DFT results

Within r²SCAN, Zr3AlN in Cmcm is found to have an absorptive part of the interband relative permittivity at 0.5 eV of 26, an absorptive part of the interband relative permittivity at 0.75 eV of 27, an absorptive part of the interband relative permittivity at 1 eV of 19, an absorptive part of the interband relative permittivity at 1.25 eV of 17, an absorptive part of the interband relative permittivity at 1.5 eV of 20 and an absorptive part of the interband relative permittivity at 2 eV of 18.

Within r²SCAN, the Zr-Sn compound Zr₅Sn in Cmmm is found to have a position of the reflectivity dip of 610 nm and a R at the reflectance dip of 50 %.

Y4ScSe4 in I4/m was studied in r²SCAN, where its mean Bader basin volume V_Bader of Y equals 19.4 Å3, its mean Bader basin volume V_Bader of Sc equals 20.0 Å3 and its mean Bader basin volume V_Bader of Se equals 31.3 Å3.

Within r²SCAN, Ti5P3O in P63/mcm is found to have a formation enthalpy of -1.62 eV atom⁻¹.

Within r2SCAN shifted to the HSE06 gap, the scandium tungsten oxide Sc₂WO₆ in P4₂/mnm is found to have a static refractive index n(0) of 2.20, an optical permittivity ε_opt of 4.83, a refractive index at a wavelength of 589 nm of 2.27, a long-wavelength birefringence of 0.087, a birefringence (λ = 589 nm) of 0.088 and a reciprocal dispersive power of 22.

Within r2SCAN+rVV10, C₂₅H₂₈O₄ in P1 is found to have an average volume per atom of 8.4 Å³ per atom.

MgMnV(PO₄)₂F₂ in P1 was studied in r2SCAN+U, where its bulk modulus equals 80 GPa.

Within r²SCAN, BaMg3 in Cmcm is found to have a C11 of 43.1 GPa, a C12 of 14.4 GPa, a C13 of 21.1 GPa, a C22 of 34.4 GPa, a C23 of 11.8 GPa and a C33 of 38.1 GPa.

the Nb-Mn-Fe compound Nb₂MnFe₃ in P6₃/mmc was studied in r²SCAN, where its NN Fe–Fe separation equals 2.39 angstrom, its distance between the nearest manganese and iron atoms equals 2.47 angstrom and its distance between the nearest niobium and manganese atoms equals 2.85 angstrom.

the barium iridium oxide Ba₂IrO₃ in Immm was studied in r²SCAN, where its number of electrons in occupied 5p states per Ba atom equals 5.9, its E_F-referenced center of mass of the occupied Ba 5p partial DOS equals -12.70 eV, its number of electrons in occupied 5d states per Ir atom equals 7.4, its E_F-referenced center of mass of the occupied Ir 5d partial DOS equals -2.70 eV, its number of electrons in occupied 2p states per O atom equals 5.1 and its E_F-referenced center of mass of the occupied O 2p partial DOS equals -4.06 eV.

Within r2SCAN+rVV10, CeSbTe in Pnma is found to have a principal EFG component V_zz at the Sb site of -42.9 ×10²¹ V/m², a η_Q(Sb) of 0.01, an absolute value of the nuclear quadrupole coupling constant of antimony of 563 MHz, a highest pure quadrupole resonance frequency of antimony of 169 MHz, a principal EFG component V_zz at the Te site of -3.54 ×10²¹ V/m² and a η_Q(Te) of 0.15.

Mg2MoRu in P4mm was studied in r²SCAN, where its σ_abs/V for a small spherical nanoparticle in water at λ = 400–700 nm equals 8.8 μm²/μm³ and its σ_abs/V for a small spherical nanoparticle in water at λ = 700–1350 nm equals 3.5 μm²/μm³.